Calculated properties

- isolated neutral Br–Tc diatomic system, b = 0 trajectory on the lowest electronic state found, as a function of relative translational energy: scalar-relativistic LDA (remark: not checked against measurements) internuclear separation at closest approach for E = 1000 eV 0.634 angstrom, internuclear separation at closest approach for E = 3000 eV 0.458 angstrom